double perovskite Ca2IrMgO6
functional: hybrid DFT (HSE06)
computed VBM–CBM gap: 1.6 eV

KCrSnS4 in Pm
functional: hybrid DFT (HSE06)
computed VBM–CBM gap: 2.0 eV